{"compound": "NaLi2Lu3Rh3Sb3", "space_group": "Imm2", "method": "SevenNet-0 (machine-learned potential)", "bulk modulus [GPa]": 102}
{"compound": "AgPt2", "space_group": "P2_1/m", "system": "(001) surface, 8.3 Å film", "method": "DFT-LDA", "work function [eV]": 5.06}
{"compound": "Sc4Y5Mg", "space_group": "P4/mmm", "method": "WC", "theoretical band gap [eV]": 0.00}
{"compound": "Ga2Mg4Sr", "space_group": "Cmmm", "system": "(100) surface, 9.0 Å film", "method": "GGA-PBEsol", "surface energy [J/m2]": 0.89}
{"compound": "Mo5W2Ta", "space_group": "I4/mmm", "system": "zirconium on the tungsten site, 1 in 8", "method": "GGA-PBEsol", "substitution energy [eV]": -0.05}
{"compound": "manganese disulfide (MnS2)", "space_group": "P-3m1", "system": "2D sheet, 2 layers", "method": "rVV10+SOC", "magnetic moment [μB/atom]": 0.98}
{"compound": "CoSc5", "space_group": "C2/m", "system": "(100) surface, 15.2 Å film", "method": "r²SCAN", "density of states within about 0.2 eV of the Fermi level [states/eV per atom]": 1.271}
{"compound": "AgYCa2", "space_group": "P4mm", "system": "(110) surface, 10.3 Å film", "method": "GGA-PBEsol", "work function [eV]": 2.96}
{"compound": "Zr3C2Sn", "space_group": "P6_3/mmc", "system": "neutral vacant carbon site, 36-atom cell", "method": "r2SCAN+SOC", "density of states within about 0.4 eV of the Fermi level [states/eV per atom]": 0.350}
{"compound": "Ti2Ta2CoRu3Al8", "space_group": "Fmm2", "method": "GGA-PBEsol", "formation energy [eV/atom]": -0.33}
{"compound": "ordered YOBr0.5I0.5", "space_group": "P4mm", "method": "MS0", "electron effective mass [m_e]": 2.01}
{"compound": "AuBa2N2", "space_group": "C2/c", "method": "GGA-PBEsol", "lowest optical phonon at the zone centre (negative if imaginary) [cm⁻¹]": 16.97}
{"compound": "Fe2NiTe2", "space_group": "Ibam", "system": "sheet, 1 layer", "method": "r2SCAN+rVV10", "density of states within about 0.2 eV of the Fermi level [states/eV per atom]": 0.591, "spin polarisation near the Fermi level [%]": -28.96, "largest spin moment on one atom [μB]": 3.114}
{"compound": "Sc2Se", "space_group": "Pnma", "system": "(100) surface, 10.8 Å film", "method": "DFT-LDA", "remark": "doubtful: it includes the strain energy of another functional's geometry", "surface energy [J/m2]": 1.13}
{"compound": "Zr4PtAg", "space_group": "P4/mmm", "method": "GGA-PBEsol", "remark": "without LO-TO splitting", "highest zone-center phonon [cm-1]": 228}
{"compound": "NbTi3Zr2N6", "space_group": "P3m1", "system": "neutral niobium-on-zirconium antisite (site 2 of 2), 48-atom cell", "method": "r²SCAN", "remark": "doubtful: the cells may differ in a second way, such as a distortion that only some of them made, so their differences needn't come from the stated change", "largest shift of a host atom [Å]": 0.123}
{"compound": "LaY4Al2", "space_group": "R-3m", "system": "(10-11) surface, 9.0 Å film", "method": "HISS", "density of states within about 0.2 eV of the Fermi level [states/eV per atom]": 0.853}
{"compound": "In5Ga3Se4S4", "space_group": "P3m1", "system": "neutral In vacancy (site 1 of 5), 48-atom cell", "method": "rVV10", "mean outward shift of the defect site's first shell of neighbours [Å]": -0.472, "largest shift of a host atom [Å]": 1.794}
{"compound": "CrMoW", "space_group": "P4/nmm", "system": "(100) surface, 7.6 Å film", "method": "mBEEF", "work function [eV]": 3.96}
{"compound": "MnAl2", "space_group": "Fddd", "system": "neutral Al vacancy, 24-atom cell", "method": "GGA-PBEsol", "density of states within about 0.4 eV of the Fermi level [states/eV per atom]": 0.643, "spin polarisation near the Fermi level [%]": -61.58, "net spin moment of the cell [μB]": 10.88, "largest spin moment on one atom [μB]": 1.976}
{"compound": "Co3PtNi2", "system": "(001) film, about 10 Å thick", "method": "HSE", "remark": "doubtful: the run may have ended in a false, metastable or unconverged electronic or spin state", "work function [eV]": 4.33}
{"compound": "AlLuHF5", "space_group": "I4mm", "method": "GGA-PBEsol", "formation energy [eV/atom]": -3.15}
{"compound": "GaCuPt4", "space_group": "C2/m", "system": "(100) surface, 5.5 Å film", "method": "optPBE-vdW", "remark": "doubtful: it includes the strain energy of another functional's geometry", "surface energy [J/m2]": 1.69}
{"compound": "CuRu4Ti5", "space_group": "P4/m", "system": "(101) surface, 11.1 Å film", "method": "HSE", "theoretical band gap [eV]": 0.00}
{"compound": "MnLiTl2H6", "space_group": "P-3m1", "method": "GGA-PBEsol", "magnetic moment [μB/atom]": 0.20}
{"compound": "Al2InC", "space_group": "P6_3/mmc", "system": "(10-10) surface, 5.4 Å film", "method": "HISS", "work function [eV]": 4.26}
{"compound": "AlCr4V", "space_group": "F-43m", "system": "manganese on the chromium site, 1 in 16", "method": "BEEF-vdW", "substitution energy [eV]": -0.32}
{"compound": "ZnMn3O7", "space_group": "R-3", "method": "r2SCAN0", "remark": "not the ground state", "theoretical widest gap near the Fermi level [eV]": 4.734, "theoretical gap between filled and empty levels [eV]": 4.734, "largest spin moment on one atom [μB]": 2.757}
{"compound": "Ga2InN2As", "space_group": "Imm2", "system": "(100) surface, 3.4 Å film", "method": "r²SCAN", "ionization potential [eV]": 4.48}
{"compound": "SnSi4CGe4", "space_group": "P1", "method": "r²SCAN", "formation energy [eV/atom]": 0.12}
{"compound": "Zr3GeO8", "space_group": "I-42m", "system": "selenium on the germanium site, 1 in 4", "method": "rev-vdW-DF2", "theoretical widest gap near the Fermi level [eV]": 3.140, "theoretical gap between filled and empty levels [eV]": 3.140}
{"compound": "Mg5Bi", "space_group": "R32", "system": "(10-10) surface, 8.0 Å film", "method": "HSE03", "theoretical band gap [eV]": 0.00}